With rev-vdW-DF2, we obtain for the reaction SiBr2Cl* → SiBr2* + Cl* on Si-terminated TiSi(210) (axes b < c < a) a breaking Cl-Si bond distance at the TS of 2.85 Å, a magnitude of the imaginary vibrational wavenumber at the saddle point, slab kept rigid of 103 cm⁻¹, a transition-state net Bader charge of the adsorbate of -0.87 e and a zero-point energy correction to the forward activation energy of -0.01 eV.